Computed values

## hydrogen interstitial defect in amorphous In-Ga-Zn oxide of metal composition In:Ga:Zn = 1:1:4, 156-atom model no. 4
HISS results
remark: a learned potential made the glass; the activation energy is too high, to judge by measurements
effective long-range hopping barrier with the deepest site as energy zero, charge +1: 1.22 eV